Task: estimate the Boltzmann equation in r2SCAN+rVV10 result for CaPb3Te4 (space group R-3m, rhombohedral) (temperature: 300).
Answer: mean lattice thermal conductivity at 300 K by the Boltzmann equation in r2SCAN 1.03 W/(m K), lattice thermal conductivity in its worst direction at 300 K by the Boltzmann equation in r2SCAN 1.03 W/(m K), ratio of the best direction's lattice thermal conductivity to the worst's at 300 K by the Boltzmann equation in r2SCAN 1.03, mean width of the phonons, as a share of their frequency, at 300 K by the Boltzmann equation in r2SCAN 3.75 % and share of the lattice thermal conductivity that is tunnelling between modes at 300 K by the Boltzmann equation in r2SCAN 18.68 %